Calculated properties

According to DFT-PBEsol, KRbAgRhF6 in F-43m (remark: doubtful) has a directionally averaged hole effective mass (harmonic mean) of 6.934 m_0.

According to r2SCAN+rVV10, W3Te5O in Cm has a directionally averaged hole effective mass (harmonic mean) of 0.914 m_0.

According to HISS, MoWO6 in Pma2 (remark: doubtful) has a directionally averaged hole effective mass (harmonic mean) of 1.337 m_0.

At the vdW-DF-cx level, Cs3RbAu2Sb2 in Pm shows a directionally averaged hole effective mass (harmonic mean) of 1.169 m_0.

According to TASK, In3GaAl2N6 in P3m1 has a directionally averaged hole effective mass (harmonic mean) of 0.605 m_0.

According to DFT-PBEsol, Ba2Ag2Bi2Se5S in Pm (remark: doubtful) has a directionally averaged hole effective mass (harmonic mean) of 1.164 m_0.

According to WC, strontium arsenide (Sr3As2) in P-3m1 (remark: doubtful: it relaxed to a cell whose proportions differ from the given one's by over 8%) has a directionally averaged hole effective mass (harmonic mean) of 0.331 m_0, a shear modulus (VRH average) of 11.36 GPa, a Hill-averaged Young's modulus of 29.79 GPa, a stiffness matrix element C11 of 64.05 GPa and a stiffness matrix element C12 of 32.72 GPa.

According to DFT (r2SCAN), In6Al2P5As3 in Cm has a directionally averaged hole effective mass (harmonic mean) of 0.193 m_0.